Simulation summary

r²SCAN+rVV10 predicts that PdNb2Se6 [C2/m] has an avg. distance from Se to its 3 NNs of 2.597 Å.